r2SCAN meta-GGA gives Pb₄CdTe₅ (space group I4/mmm, tetragonal) (biaxially strained by -1% in the (001) plane) an atomic volume of 33.0 A^3/atom. optB88-vdW+U predicts that Hg4ZnSeTe4 (space group Cm) has a calculated E_gap of 0.00 eV. MACE-MPA-0 (machine-learned potential) predicts that Ta₄MoSi₃ (space group Cmmm, orthorhombic) (pressure: 2 GPa) has an atomic volume of 15.3 A^3/atom. DFT (PBEsol) gives Rh₄AuMg₃ (space group P4/mmm, tetragonal) a N(E) within ~0.2 eV of EF of 1.023 states/eV per atom.